We ran PW91 on tetragonal AuIn3 in No. 139 and found that its calculated band gap Eg is 0.00 eV.